{"compound": "BaAu4As2", "space_group": "#12", "system": "(100) surface plane, film 8.0 angstroms in thickness", "method": "r2SCAN", "mean NN distance [Å]": 2.641, "film thickness (nucleus to nucleus) [Å]": 7.174, "minimum atomic pair distance r_min [Å]": 2.444}